We ran r2SCAN+U on silver ditungstate (Fd-3m, #227) (remark: the crystal is unstable) and found that its O2 release energy is -1.78 eV per molecule. When Tl2Ru2O7 (Fd-3m, #227) is calculated with r²SCAN, the O2 release energy is 0.91 eV per molecule. When Ag2BiNbO6 (R3, #146) is calculated with r²SCAN (remark: the crystal is unstable), the O2 release energy is -2.00 eV per molecule. We ran r2SCAN+U on CoGeTeO6 (P4_2nm, #102) (remark: the crystal is unstable) and found that its O2 release energy is 2.18 eV per molecule. We ran r2SCAN+U on Ba2NiIrO6 (P3m1, #156) (remark: the crystal is unstable) and found that its O2 release energy is 3.55 eV per molecule. We ran r²SCAN on CrPaO5 (P21/c) and found that its O2 release energy is 0.72 eV per molecule and its mass loss as O2 in the first decomposition step is 2.2 %. We ran r2SCAN+U on W(AsO3)(AsO4) (P2_13, #198) (remark: the crystal is unstable) and found that its O2 release energy is 0.60 eV per molecule.